{"formula": "clean C54-TiSi₂(001)", "case": "surface Ti atom (bonded to 8 Si, and to P of the adsorbate; level with the adsorbate-free surface's top heavy atom) beside intact adsorbed PH3, at a coverage of 0.64/nm²", "xc": "RPBE ΔSCF on r2SCAN+rVV10 geometries", "remark": "its lab check passed, but had no case like this; the thin slab distorts; the surface is metastable, as it has a lower form; at best metastable, as a reacted form is lower", "core-level Ti 2p3/2 binding-energy shift (relative to the substrate's own line) [eV]": 0.32}